First-principles data

With r2SCAN+U, we obtain for NiCoF6 (space group P2_1/c) an average volume per atom of 11 Å³/atom.
With DFT-PBE, we obtain for Zr3O (space group R-3c) an E_form of -1.4 eV per atom.
With DFT (r2SCAN), we obtain for Ba2SnTe4 (space group Fd-3m) a calculated energy gap of 0.0 eV.
With DFT (r2SCAN), we obtain for CrV2O7 (space group C2/m) an average volume per atom of 13 Å³/atom.
Calculations on Tl2SnTe2 (space group Cm) with hybrid DFT (HSE06) yield a calculated energy gap of 0.7 eV.
Calculations on GaTa4Te4Se4 (space group F-43m) with DFT-PBE yield an E_form of -0.6 eV per atom.
With HSE06+D3, we obtain for TiNBr (titanium nitride bromide) (space group Pca2_1) a calculated Eg (direct) of 2.82 eV and a crystallographic density Dx of 3.56 g/cm3.
Calculations on CuW3Se6 (space group Cmc2_1) with DFT (r2SCAN) yield a calculated energy gap of 0.0 eV.
Calculations on BaFe3Hf4O12 (space group Im-3) with r2SCAN+U yield a maximum magnetic moment on an individual atom of 3.45 μ_B, a magnetisation μ0M of 0.00 T and an energy gain of the FM state over the most stable alternative spin configuration of -2 meV per magnetic atom.
With DFT (r2SCAN), we obtain for RhPt3Zn4 (space group P4/mmm) a crystallographic density Dx of 14.18 g/cm3, a ΔE vs. competing phases of 32 meV per atom, a cohesive energy of 4.12 eV per atom and a density of states at the Fermi energy of 0.24 per eV per atom.
With DFT (r2SCAN), we obtain for Cs2CuF6 (space group I4/mmm) a crystallographic density Dx of 4.14 g/cm3, a ΔE vs. competing phases of -45 meV per atom and a cohesive energy of 3.39 eV per atom.
Calculations on CsSO3F (cesium fluorosulfate) (space group Ima2) with an optimally tuned hybrid (PBE-based) yield a tuned short-range exact-exchange admixture of 46.3 % and a WF spread Ω for the orbital used to tune the hybrid of 2.81 Å².